compound & symmetry & theory & calculated electronic band gap [eV] \\
\hline
Mn6BGe2 & P-62m & PBEsol & 0.00 \\